crystal & system & functional & remark & result \\
\hline
decomposition of surface-bound NiCl2 to surface-bound NiCl and Cl on Si-terminated NiSi2(111) bearing an Cl precoverage of 8.7 per nm² & periodic surface cell of 1.15 square nanometres & harmonic transition-state theory on rev-vdW-DF2 & this method missed its lab check on clean surfaces' barriers; the surface itself rearranges; the saddle has no imaginary mode on a rigid slab & base-10 logarithm of the forward reaction rate constant in s⁻¹ at 200 °C 7.5; base-10 logarithm of the forward reaction rate constant in s⁻¹ at 300 °C 8.5; base-10 logarithm of the forward reaction rate constant in s⁻¹ at 400 °C 9.2 \\
surface reaction MoO2Cl2_ads → MoOCl2_ads + O_ads on Mo(321) with 5.4 × 10¹⁴ cm⁻² of preadsorbed Si & periodic surface cell of 1.11 square nanometres & harmonic transition-state theory on rev-vdW-DF2 & this method missed its lab check on clean surfaces' barriers; it may split as it lands; may be too fast, as any rise to the separated fragments isn't counted & base-10 logarithm of the forward reaction rate constant in s⁻¹ at 200 °C 9.0; base-10 logarithm of the forward reaction rate constant in s⁻¹ at 300 °C 9.6; base-10 logarithm of the forward reaction rate constant in s⁻¹ at 400 °C 10.0 \\
dissociation step Mo(NH3)I2(ad) → MoI2(ad) + NH3(ad) on β-Mo2N(001) with mixed Mo/N termination & - & harmonic transition-state theory on rev-vdW-DF2 & this method missed its lab check on barriers; the barrier may be far too high, as the path may not begin at the reactant's lowest pose & base-10 logarithm of the forward reaction rate constant in s⁻¹ at 200 °C 6.5; base-10 logarithm of the forward reaction rate constant in s⁻¹ at 300 °C 7.7; base-10 logarithm of the forward reaction rate constant in s⁻¹ at 400 °C 8.6 \\
the reaction Al(EtCp)Cl* → AlCl* + (EtCp)* on Al-terminated Ni2Al3(10-11) & - & harmonic transition-state theory on rev-vdW-DF2 & this method missed its lab check on barriers; DFT didn't follow the whole path & base-10 logarithm of the forward reaction rate constant in s⁻¹ at 200 °C 6.9; base-10 logarithm of the forward reaction rate constant in s⁻¹ at 300 °C 8.1; base-10 logarithm of the forward reaction rate constant in s⁻¹ at 400 °C 8.9; log10(k_rev/s⁻¹) at 300 °C, per site at unit coverages 2.0 \\
reaction AlH2(N(CH3)3)* → AlH(N(CH3)3)* + H* on Al/Cu-terminated θ-CuAl2(101) & - & harmonic transition-state theory on optB88-vdW//rev-vdW-DF2 & the same calculation in rev-vdW-DF2 missed its lab check on barriers & base-10 logarithm of the forward reaction rate constant in s⁻¹ at 200 °C 11.2; base-10 logarithm of the forward reaction rate constant in s⁻¹ at 300 °C 11.5; base-10 logarithm of the forward reaction rate constant in s⁻¹ at 400 °C 11.8; log10(k_rev/s⁻¹) at 300 °C, per site at unit coverages 10.2 \\
HCOOH(a) → HCOO(a) + H(a) on Rh(211) precovered with 1.7 hexafluoroacetylacetonato ligands/nm² & 1.78 nm² cell, hfac: hexafluoroacetylacetonate & harmonic transition-state theory on optB88-vdW//rev-vdW-DF2 & the same calculation in rev-vdW-DF2 missed its lab check on clean surfaces' barriers; the layer has a lower arrangement that the search missed; the search may have missed a lower arrangement of the layer & base-10 logarithm of the forward reaction rate constant in s⁻¹ at 200 °C 8.6; base-10 logarithm of the forward reaction rate constant in s⁻¹ at 300 °C 9.4; base-10 logarithm of the forward reaction rate constant in s⁻¹ at 400 °C 10.0; log10(k_rev/s⁻¹) at 300 °C, per site at unit coverages 2.7 \\
the reaction Al(CH3)2(Cp)* → Al(CH3)(Cp)* + CH3* on Al/Ru-terminated RuAl(110) & - & harmonic transition-state theory on optB88-vdW//rev-vdW-DF2 & the same calculation in rev-vdW-DF2 missed its lab check on barriers; an adsorbate's ring lies on the surface, and has nearly left its metal; no saddle was found on the path & base-10 logarithm of the forward reaction rate constant in s⁻¹ at 200 °C 13.0; base-10 logarithm of the forward reaction rate constant in s⁻¹ at 300 °C 13.1; base-10 logarithm of the forward reaction rate constant in s⁻¹ at 400 °C 13.1; log10(k_rev/s⁻¹) at 300 °C, per site at unit coverages 12.5 \\
surface reaction HCOOH* → COOH* + H* on the (0001) face of ruthenium at an initial methylcyclopentadienyl (MeCp) coverage of 1.9 nm⁻² & periodic surface cell of 1.59 square nanometres & harmonic transition-state theory on rev-vdW-DF2 & this method missed its lab check on clean surfaces' barriers & base-10 logarithm of the forward reaction rate constant in s⁻¹ at 200 °C 11.1; base-10 logarithm of the forward reaction rate constant in s⁻¹ at 300 °C 11.3; base-10 logarithm of the forward reaction rate constant in s⁻¹ at 400 °C 11.5; log10(k_rev/s⁻¹) at 300 °C, per site at unit coverages 2.6 \\
*SiH3OCH(CH2N(CH3)2)(CH3) → *SiH2OCH(CH2N(CH3)2)(CH3) + *H over Ni(111) & - & harmonic transition-state theory on RPBE//rev-vdW-DF2 & the path may rise further; it probably has a faster way to split; only an estimate, as no saddle converged; the reactant is unbound in this method, so this means little & base-10 logarithm of the forward reaction rate constant in s⁻¹ at 200 °C 6.6; base-10 logarithm of the forward reaction rate constant in s⁻¹ at 300 °C 7.6; base-10 logarithm of the forward reaction rate constant in s⁻¹ at 400 °C 8.2 \\
reaction Al(CH3)2ClF* + ZrF3* → Zr(CH3)F3* + Al(CH3)ClF* on D0₂₃-structured ZrAl3(110) with Al termination & - & harmonic transition-state theory on r²SCAN+rVV10//rev-vdW-DF2 & the same calculation in rev-vdW-DF2 missed its lab check on barriers; the saddle is only one stage's, and another may be higher; the barrier may be too low, as DFT didn't follow the whole path; DFT didn't follow the whole path & base-10 logarithm of the per-site forward rate constant in s⁻¹ at 200 °C and unit coverages 2.8; base-10 logarithm of the per-site forward rate constant in s⁻¹ at 300 °C and unit coverages 4.4; base-10 logarithm of the per-site forward rate constant in s⁻¹ at 400 °C and unit coverages 5.5; log10(k_rev/s⁻¹) at 300 °C, per site at unit coverages -2.2 \\
reaction SiH3N(CH3)2* → N(CH3)2* + SiH3* on Si-terminated MnP-type RhSi(011) (axes b < a < c) precovered with 3.8 CH2CHCH2 per nm² & periodic surface cell of 1.58 square nanometres & harmonic transition-state theory on r²SCAN+rVV10//rev-vdW-DF2 & the same calculation in rev-vdW-DF2 missed its lab check on clean surfaces' barriers; the layer rearranges into a higher form than its reference, and a lower one may exist; an adsorbed state may be short-lived; it may split as it lands; the layer has a lower arrangement that the search missed; only an estimate, as no saddle converged; may be too fast, as any rise to the separated fragments isn't counted & base-10 logarithm of the forward reaction rate constant in s⁻¹ at 200 °C 11.9; base-10 logarithm of the forward reaction rate constant in s⁻¹ at 300 °C 12.1; base-10 logarithm of the forward reaction rate constant in s⁻¹ at 400 °C 12.2 \\
dissociation of adsorbed Si2H6 into SiH3SiH2* and H* on Si-terminated NbSi2(10-12) bearing 7.8 CH3 per nm² & periodic surface cell of 1.53 square nanometres & harmonic transition-state theory on r²SCAN+rVV10//rev-vdW-DF2 & the same calculation in rev-vdW-DF2 missed its lab check on clean surfaces' barriers; the surface itself rearranges; an adsorbed state may be short-lived; it may split as it lands; the layer rearranges into a higher form than its reference, and a lower one may exist; may include a further rebuilding of the surface; only an estimate, as no saddle converged & base-10 logarithm of the forward reaction rate constant in s⁻¹ at 200 °C 10.4; base-10 logarithm of the forward reaction rate constant in s⁻¹ at 300 °C 10.4; base-10 logarithm of the forward reaction rate constant in s⁻¹ at 400 °C 10.4 \\